DFT results

When InGa4AlAs6 [P3m1] (-1.5% uniaxial strain along [0001]) is calculated with GFN1-xTB (tight binding), the energy relative to the unstrained cell is 1.770 meV/atom and the uniaxial stress, positive in tension is -1.541 GPa.